Computed values

compound, space group, method, absorption of a small sphere in water (400 to 700 nm) [μm²/μm³], absorption of a small sphere in water (700 to 1350 nm) [μm²/μm³]
RhPd3, I4/mmm, DFT-r2SCAN, 11, 2.6
TmRu3B2, P6/mmm, DFT-r2SCAN, 17, 4.4
La2Pt4CuAs3, P-4m2, DFT-r2SCAN, 15, 7.3
tetragonal Li2NiAl8, P4/mmm, DFT-r2SCAN, 9.0, 2.8
rhombohedral Sc3Ni7Ga2, R-3m, DFT-r2SCAN, 18, 3.8
YZnSi, P-6m2, DFT-r2SCAN, 15, 5.9
orthorhombic La7Co2In3, Cmmm, DFT-r2SCAN, 17, 5.0
CuAu6, R-3m, DFT-r2SCAN, 34, 0.99
TiAlB4, Immm, DFT-r2SCAN, 14, 6.4
Rb3Ag2MgBr9, P-3m1, r²SCAN+rVV10, 7.2, 26
rhombohedral Sr2Ni5Zn12, R-3m, DFT-r2SCAN, 17, 4.8
tetragonal RuRh4Pt4, I4/mmm, DFT-r2SCAN, 7.5, 1.5
Sc6Ru5As, Immm, DFT-r2SCAN, 14, 6.2
MnNi3Zn2, P4/mmm, DFT-r2SCAN, 21, 6.4
hexagonal CaLa2Si6, P6/mmm, DFT-r2SCAN, 21, 4.5
V4MnGa, P4/mmm, DFT-r2SCAN, 9.4, 3.7
orthorhombic Sc3NiC4, Immm, DFT-r2SCAN, 16, 7.4
cubic manganese, I-43m, DFT-r2SCAN, 15, 4.6
tetragonal Sc5Sb4Te, I4/m, r²SCAN+rVV10, 12, 5.6
SrAgP, P-6m2, DFT-r2SCAN, 7.5, 1.3
monoclinic Pt3Al5Si, C2/c, DFT-r2SCAN, 40, 1.8
NbNiGa, P-6m2, DFT-r2SCAN, 12, 3.9
orthorhombic YRu2B2, Fddd, DFT-r2SCAN, 14, 4.6
trigonal HfZrSbP, P-3m1, DFT-r2SCAN, 13, 5.8
orthorhombic Cu7Zn2Ga2, Imm2, DFT-r2SCAN, 21, 2.2
monoclinic La2W3Si4, P21/c, DFT-r2SCAN, 12, 5.1
tetragonal Hf2Ni2Ag, P4/mbm, DFT-r2SCAN, 15, 6.8
tetragonal Ta2Ru5B2P, P4/mbm, DFT-r2SCAN, 7.3, 2.6
Y2Pd4Au3, C2/m, DFT-r2SCAN, 17, 6.3
tetragonal Ta4Mo3, I4/mmm, DFT-r2SCAN, 12, 5.4
orthorhombic Nb6CrRu5, Cmmm, DFT-r2SCAN, 8.1, 4.0
monoclinic Ag4Au3Ga2, C2/m, DFT-r2SCAN, 20, 2.2